| Crystal | Symmetry | System | Method | Remark | Result |
|---|---|---|---|---|---|
| Ti2NbB4 | Immm | neutral titanium vacancy, 35-atom simulation cell | r2SCAN+rVV10 | - | average DOS within approximately ±0.4 eV of the Fermi level 0.338 states/eV per atom |
| Pd4AlGaS6 | P1 | - | DFT-PBEsol | - | average DOS within approximately ±0.4 eV of the Fermi level 0.334 states/eV per atom; E_mix (ref. Pd2GaS3 and Pd2AlS3, both Cm) 0.776 meV per atom |
| ZrTiSiGe | Pm | - | DFT (LDA) | doubtful: the average over energy may be far from the value at the Fermi level itself, and can even change the other way | average DOS within approximately ±0.4 eV of the Fermi level 0.443 states/eV per atom |
| EuAuZn2Ge | Fmm2 | - | DFT-PBEsol | - | polycrystalline longitudinal elastic wave velocity v_l 3.717 km s⁻¹; transverse elastic wave velocity in the polycrystal 1.952 km s⁻¹; θ_D^el 242.6 K |
| TiCoNi4Al4 (010) surface | Cm | 8.1 Å thick | mBEEF | doubtful: it includes the strain energy of another functional's geometry | surface energy per unit area 1.90 J m-2 |
| CoPt3 (110) surface | P4/mmm | 7.7 Å thick | WC | doubtful | average DOS within approximately ±0.2 eV of the Fermi level 1.224 states/eV per atom |
| Nb3S4 | P63/m | - | r2SCAN+rVV10+SOC | - | average DOS within approximately ±0.4 eV of the Fermi level 0.410 states/eV per atom |
| Na3InCl6 | R3 | Pb substituting for Na (site 3 of 3), 1 in 9 | DD-RSH-CAM | doubtful | calculated widest DOS gap near the Fermi level E_F 2.799 eV |
| LiZrNiIn | F-43m | Cu substituting for Ni, 1 in 8 | r2SCAN+rVV10 | doubtful | total spin magnetic moment of the cell 0.333 Bohr magnetons; largest atomic spin magnetic moment 0.042 Bohr magnetons |
| TaNb2MoS8 | P-6m2 | Sc substituting for Ta, 1 in 4 | rVV10 | - | substitution energy -0.52 eV |
| antiperovskite Rb3AuO | Pm-3m | neutral Ar interstitial, 40-atom cell | DFT-HSE06 | - | calculated widest DOS gap near the Fermi level E_F 0.977 eV; calculated E_gap (HOMO-LUMO) 0.977 eV |
| Ti12SnPb3 | Imm2 | - | r2SCAN+rVV10 | - | V/N 18.1 Å^3/atom |
| Nb7B6S | P-1 | close pair | DFT-HSE06 | doubtful: it includes the strain energy of another functional's geometry | defect–defect interaction energy (negative if attractive) 0.081 eV |
| Sr3Ta4O12 | Im-3 | neutral Ta vacancy, 38-atom cell | DFT-r2SCAN | - | average outward movement of the atoms coordinating the defect site 0.110 angstrom; largest atomic shift in the host crystal 0.346 angstrom |
| LaZnGa3 | I4mm | germanium replacing gallium (5-fold site), 1/15 substitution | r2SCAN+SOC | - | substitution energy 0.37 eV |
| Mg3Au | P63cm | Cu substituting for Au, 1 in 6 | PET-OMat-S (machine-learned potential) | - | substitution energy 1.44 eV |
| Ta2W2Mo (0001) surface | R-3m | 13.7 Å thick | DFT-HSE06 | - | average DOS within approximately ±0.2 eV of the Fermi level 0.691 states/eV per atom |
| Zr2Pt2GaSb (110) surface | I-42d | 8.8 Å thick | revTPSS | doubtful: it includes the strain energy of another functional's geometry | surface energy per unit area 1.85 J m-2 |
| Al7P4As3 | P1 | neutral As-on-P antisite (site 1 of 2), 28-atom cell | DFT-HSE06 | - | average outward movement of the atoms coordinating the defect site 0.061 angstrom; largest atomic shift in the host crystal 0.065 angstrom |
| Sr3As2 (010) surface | Immm | 11.9 Å thick | DFT-r2SCAN | - | VBM depth below vacuum 3.09 eV |
| Sr2CaPt6PdB2 | C2/m | aluminum replacing platinum, 1/18 substitution | DFT-HSE06 | - | average DOS within approximately ±0.4 eV of the Fermi level 0.253 states/eV per atom |
| Zr4Co7Ge6 | Im-3m | silver replacing zirconium, 1/8 substitution | DFT-HSE06 | - | substitution energy 2.72 eV |
| GaAl4AsSb4 | R3m | Te substituting for Sb (site 3 of 4), 1 in 28 | DFT-HSE06 | - | calculated widest DOS gap near the Fermi level E_F 0.487 eV; calculated E_gap (HOMO-LUMO) 0.000 eV |
| ZrAgZn2 | Fm-3m | aluminum replacing zinc, 1/16 substitution | BLYP | doubtful: it includes the strain energy of another functional's geometry | substitution energy -0.08 eV |